gaseous SiF3(OAc) (name: (acetato)trifluorosilane) was studied in binary-encounter-Bethe (BEB) theory on Hartree-Fock orbitals with an ωB97M-V threshold (remark: not checked against measurements), where its ⟨σ_ion v⟩ for Maxwellian electrons at kT_e = 2 eV equals 4.7e-17 m³/s, its ⟨σ_ion v⟩ for Maxwellian electrons at kT_e = 3 eV equals 5.8e-16 m³/s, its ⟨σ_ion v⟩ for Maxwellian electrons at kT_e = 5 eV equals 5.9e-15 m³/s and its ⟨σ_ion v⟩ for Maxwellian electrons at kT_e = 10 eV equals 4.6e-14 m³/s.
The reaction Ru(tmm)(CO)3 → Ru(tmm)(CO)2* + CO (Ru(tmm)(CO)3 = tricarbonyl(trimethylenemethane)ruthenium) at a full inhibitor layer of trimethoxy(propyl)silane (bound by Si(nPr)(OMe)3 + H* → SiC5H13O2* + CH4O; 2.3 per nm²), less one molecule per cell, on hydroxylated m-ZrO2(-111) slab carrying 4.5 bridging OH per nm² (surface cell area 1.33 nm²) was studied in r2SCAN+rVV10, where its Ru–O distance between the reacting atoms in the transition state equals 2.81 Å and its Ru–C distance between the reacting atoms in the transition state equals 3.04 Å.
A Ga atom (bonded to 4 O; 3.80 Å from the defect) at an O vacancy holding two H (charge +2; as one H on metal and a hydroxyl; the missing O was bonded to 3 Ga; nearest metals Ga at 1.8 Å, Ga at 1.8 Å, Ga at 2.6 Å, Ga at 3.1 Å and Ga at 3.5 Å) in non-crystalline Ga2O3 was studied in r2SCAN (remark: not checked against measurements; a learned potential made the glass; without the cell's charged background, about 0.2 eV higher per unit of positive charge; with the core hole its sign may differ), where its initial-state Ga 1s binding energy relative to the average for gallium in the defect-free film equals 0.15 eV and its initial-state Ga 1s core-level binding energy shift relative to the same atom in the defect-free structure equals 0.24 eV.
Within PBEsol, a free-standing [0001] NW (diameter 0.45 nm) of cobalt (#194) (6 atoms per period) (remark: this method missed its lab check on elements' work functions) is found to have a work function of 4.25 eV.
ordinary Si–Si bond in the vicinity of the Si(001)/SiO2 interface (0.2 Å into the amorphous SiO2 from interface 2, total charge 0, reaction: Si-Si + HCl → Si-Cl + H-Si) was studied in r2SCAN+rVV10 (remark: one path at one site in one model; an end point may not be fully relaxed; more than one step, with one saddle converged; the path dips below its end; not checked against measurements), where its E_a,rev equals 0.85 eV.
gaseous NbBr (name: niobium monobromide) was studied in ωB97X-D3(BJ), where its Nb–Br distance equals 2.441 Å.
As_Zr in HZO (#65) was studied in DD-RSH-CAM (remark: this method missed its lab check), where its most positive thermodynamically stable charge state equals 1 e and its lower limit of the stable charge states equals -1 e.
Within PBE0-D3(BJ)//ωB97X-D3(BJ), the gas-phase dissociative ionization e⁻ + Mn(MeCp)(CO)3 → Mn(MeCp)(CO)2⁺ + CO + 2 e⁻ (remark: the double hybrid and the other functionals disagree) is found to have a thermochemical reaction threshold ΔE(0 K) of 8.66 eV.
the gas-phase reaction CuI + SiH3 → Cu + SiH3I was studied in transition-state theory with Eckart tunneling on PW6B95-D3(BJ)//ωB97X-D3(BJ) (remark: not checked against measurements; overstated, as the saddle lies below the reactants), where its common logarithm of the high-pressure limiting rate coefficient in cm³ molecule⁻¹ s⁻¹ at 100 °C equals -9.4, its common logarithm of the high-pressure limiting rate coefficient in cm³ molecule⁻¹ s⁻¹ at 200 °C equals -9.3, its common logarithm of the high-pressure limiting rate coefficient in cm³ molecule⁻¹ s⁻¹ at 300 °C equals -9.3 and its common logarithm of the high-pressure limiting rate coefficient in cm³ molecule⁻¹ s⁻¹ at 400 °C equals -9.4.
Within transition-state theory on rev-vdW-DF2//r2SCAN+rVV10, the etch step (*O)2Si(CH3)2 + HF(g) → (*O)SiF(CH3)2 + *OH (HF breaking the Si-O back bond) on a-SiO2 with Si-CH3 species at an areal density of 4.1 nm⁻² (reacting Si: initial d(Si-O) = 1.64, 1.65 Å, d(Si-C) = 1.84, 1.85 Å, 1.65 Å bond broken, 1.45 nm² supercell) (remark: r2SCAN+rVV10 missed its lab check on barriers; may include the release of crowding strain; one patch of a glass that a learned potential made; one site of one small amorphous model) is found to have a log10 of the forward rate per vacant site (s⁻¹) from the gas at a reactant partial pressure of 1 Torr and 25 °C of -11.9, a log10 of the forward rate per vacant site (s⁻¹) from the gas at a reactant partial pressure of 1 Torr and 250 °C of -5.7, a log10 of the forward rate per vacant site (s⁻¹) from the gas at a reactant partial pressure of 1 Torr and 600 °C of -2.4, a base-10 logarithm of the first-order rate constant in s⁻¹ for reaction of the adsorbed reactant at 25 °C of -9.0, a base-10 logarithm of the first-order rate constant in s⁻¹ for reaction of the adsorbed reactant at 250 °C of -0.2 and a base-10 logarithm of the first-order rate constant in s⁻¹ for reaction of the adsorbed reactant at 600 °C of 4.5.
SiH2SiH2(ads) → 2 SiH2(ads) on Mo3Si(110) with Si termination was studied in harmonic transition-state theory on optB88-vdW//rev-vdW-DF2 (remark: the same calculation in rev-vdW-DF2 missed its lab check on barriers; a lower path, on which other bonds change too, may exist), where its log10 k_fwd (s⁻¹) at 200 °C equals 5.8, its log10 k_fwd (s⁻¹) at 300 °C equals 6.9, its log10 k_fwd (s⁻¹) at 400 °C equals 7.8 and its log₁₀(k_−1/s⁻¹), reverse step, per site with θ = 1 for each reacting adsorbate, T = 300 °C equals 5.3.
Within r2SCAN+rVV10, perovskite SrTiO3 with 1 Zr for Ti in 4 formula units ((001) film clamped to the lattice of SrMoO3, space group P1) (remark: not checked against measurements; for one orientation of the dopants) is found to have a Zr effective coordination number of 6, a maximum displacement of zirconium atoms from their ideal sites of 0.04 Å, a mean bond distance around Ti of 1.949 Å, a shortest Ti–ligand distance of 1.857 Å, a Ti effective coordination number of 5.6 and a maximum displacement of titanium atoms from their ideal sites of 0.15 Å.
the gas-phase reaction AlCl2(NHEt) → AlCl2 + NHEt was studied in PBE0-D3(BJ), where its r(Al-N), leaving ligand, reactant geometry equals 1.747 Å, its total bond order to the leaving ligand (Wiberg-Mayer analysis) equals 0.93, its relaxed force constant of the dissociating bond equals 427 N/m, its QTAIM charge of the leaving ligand in the reactant equals -0.77 e and its unrelaxed electronic dissociation energy equals 417 kJ/mol.
Within ωB97M-V/SMD//B3LYP-D4, the HF2⁻-induced splitting of the Si–Si linkage in Si(SiH3)F2-SiH3 (a molecular model of silicon) in water with NH4⁺ present (3 more waters included explicitly, 1 mol dm⁻³ etchant with its components already associated, proceeds associatively) (remark: this method missed its lab check; in ωB97M-V/SMD it lies below a neighboring minimum, so is no barrier from that side) is found to have a ΔG_TS4 relative to the sum of the isolated reactants (transfer of 2 H, T = 25 °C) of 32.7 kJ/mol.
Within r2SCAN on r2SCAN+rVV10 geometries, a C atom (bonded to 3 H and C) of intact adsorbed butanal on bare Mo(110) (coverage 0.89 per nm²) is found to have an atoms-in-molecules (AIM) charge on C in the ground state of 0.05 e.
Within RPBE on r2SCAN+rVV10 geometries, one Na atom on suspended single-layer 1H-WS2 with two adjacent S2 double vacancies, each an empty column (remark: not checked against measurements) is found to have an E_b for penetration through the sheet, from the landing site of 5.12 eV.
Within B2GP-PLYP-D3(BJ)//ωB97X-D3(BJ), the removal of one chlorine atom from an isolated GaCl2(OCH2CF3) molecule to leave GaCl(OCH2CF3) (remark: not checked against measurements) is found to have a bond dissociation energy at 0 K of 4.19 eV.
Within HSE06 on r2SCAN+rVV10 geometries, an α-In2Se3-type monolayer of Ga2Se3 (at -1% biaxial strain, relaxed from a polar start, fourfold metal below and sixfold above) (remark: not checked against measurements) is found to have an out-of-plane 2D polarization (positive upward) of -12.02 pC/m and an electrostatic potential step ΔV (upper minus lower vacuum) of -1.358 V.
The etch step *Ir + *OH + HF(g) → *Ir-F + H2O(g) (HF turning OH into H2O; once the site has reacted with 1 HF) on Ir(111), with a quarter layer of O in fcc hollows (2×2) (1.02 nm² supercell) was studied in r2SCAN+rVV10 (remark: not checked against measurements), where its ΔE_ads before reaction (negative if bound) equals -0.46 eV, its ΔE_rxn (separated reactants → separated products) equals 0.23 eV, its energy of the adsorbed products relative to the separated reactants, before desorption equals -1.23 eV and its reaction energy of the product desorption step equals 1.46 eV.
oxygen vacancy in low-density amorphous InGaZnO4 (5.24 g/cm³) (simulation cell of 168 atoms, sample ID 2) was studied in HSE06 (relaxed in HSE06) (remark: a learned potential made the glass; not checked against measurements; the RPA puts such levels lower in energy), where its E_C − ε(+2/0) with each charge state at its lowest-energy site equals 0.14 eV.
AlH2Cp adsorbed on Al/Co-terminated CoAl(110) was studied in rev-vdW-DF2 (remark: this method missed its lab check on binding energies), where its harmonic Gibbs free energy of adsorption at 10 Pa and 200 °C equals -2.43 eV, its harmonic Gibbs free energy of adsorption at 10 Pa and 300 °C equals -2.12 eV and its harmonic Gibbs free energy of adsorption at 10 Pa and 400 °C equals -1.81 eV.
Within ωB97M-V//ωB97X-D3(BJ), the gas-phase reaction HfCl(OH)⁻ → Hf(OH) + Cl⁻ (remark: not checked against measurements) is found to have an E_diss at 0 K of 2.31 eV.
gaseous N2O (name: nitrous oxide) was studied in CCSD(T)//ωB97X-D3(BJ) (remark: not checked against measurements; the ion is at best metastable), where its vertical detachment energy of the anion equals 1.39 eV.
the O interstitial at the Σ5 (210)[001] symmetric tilt GB of CsCl-structured NiAl (GB solute coverage = 1.36 atoms nm⁻²) was studied in PBEsol (remark: not checked against measurements), where its ΔE_seg, most stable site, referenced to the like site in bulk NiAl (negative for binding) equals -2.08 eV.
Within r2SCAN+rVV10//rev-vdW-DF2, Magnéli phase tetravanadium heptoxide (remark: not checked against measurements; open d shells are described poorly without a U) is found to have a Δ_fH at T = 298 K, harmonic, referenced to V(s) + O2(g) at p(O2) = 1 bar of -2.726 eV atom⁻¹.
Within HSE06 ΔSCF, an O atom (bonded to 2 Si at 1.64 to 1.67 Å with an angle of 141°; 3.4 Å from the defect's centre; 1.0 Å into the amorphous SiO2 from the Si/SiO2 interface at the channel's upper face) at a Si dangling bond (backed by three Si) (charge 0; spin moment 1 μB; 0.6 Å into the Si from the Si/SiO2 interface at the channel's upper face) in a stack of HfO2/SiO2/Si(001) (remark: atoms' shifts narrowly missed their lab check; one small model of the interface; the mean of any spin-split line) is found to have an O 1s XPS chemical shift from the mean line inside the amorphous SiO2 on the top face of the channel in the defect-free stack of -0.66 eV.
An H atom (neighbours Zn at 1.66 Å (which has 3 O), Zn at 1.73 Å (3 O); nearest O at 2.65 and 2.75 Å) at an O vacancy holding one H (charge -1; as H on metal; the missing O was bonded to 1 In and 3 Zn; nearest metals Zn at 1.8 Å, Zn at 2.2 Å, In at 2.3 Å, Zn at 2.5 Å and Zn at 3.1 Å) in indium zinc oxide (amorphous, 1 In per 5 Zn) was studied in r2SCAN (remark: such values missed their lab check, which had only other elements; a learned potential made the glass; it may ionize in a larger cell; metals trap two of the electrons, and in HSE06 such forms are almost never as stable as charge +1), where its nuclear quadrupole coupling constant C_Q of ²H equals 0.067 MHz and its EFG asymmetry parameter η equals 0.21.
Within r2SCAN + transition-state theory, O-site vacancy in amorphous quaternary In–Ga–Zn–O, In:Ga:Zn = 4:2:3 (simulation cell of 168 atoms, sample ID 5) (remark: a learned potential made the glass; not checked against measurements) is found to have an activation energy of the defect's diffusivity at charge +2, 100 to 400 °C of 1.43 eV and a log10 of the diffusion prefactor in cm²/s (charge +2, 100 to 400 °C) of -1.5.
an isolated pair of neutral Cl and Au atoms (lowest electronic state found, relative to the separate atoms) was studied in scalar-relativistic PBE0 (remark: not checked against measurements), where its V(r = 0.3 Å) equals 7819.5 eV, its V(r = 0.35 Å) equals 5259.1 eV, its V(r = 0.4 Å) equals 3648.2 eV, its V(r = 0.45 Å) equals 2583.1 eV, its V(r = 0.5 Å) equals 1871.0 eV and its V(r = 0.6 Å) equals 1049.0 eV.
the gas-phase dissociative electron attachment e⁻ + SnH2Cl → SnHCl⁻ + H was studied in ωB97M-V//ωB97X-D3(BJ) (remark: not checked against measurements), where its thermochemical reaction threshold ΔE(0 K) equals 0.19 eV.
Cr_i in 2H-molybdenum disulfide (dopant-favourable growth limit, μ_Cr − μ_Cr(elemental) = -0.43 eV) was studied in r2SCAN+rVV10 with HSE06 band edges (remark: a lower state may be missing; not converged with the cell's size; the defect may not keep this charge in a larger cell; not checked against measurements), where its formation energy (charge +3, Fermi level at VBM) equals 0.79 eV.
Ruddlesden-Popper Sr2ZrO4 ((001) film at -2% biaxial strain, space group Pbca, the ideal Ruddlesden-Popper cell's axes a ≤ b, single domain at 0 K and fixed strain) was studied in LDA (remark: not checked against measurements), where its average static dielectric constant equals 22.6, its through-thickness static relative permittivity equals 14.2, its a-axis static dielectric constant equals 26.7, its static dielectric constant along b equals 26.7 and its static permittivity ε_c equals 14.2.